DFT results

compound, method, orientationally averaged effective hole mass (harmonic average) [m_0]
ferroelectric lithium niobate, PBE, 2.027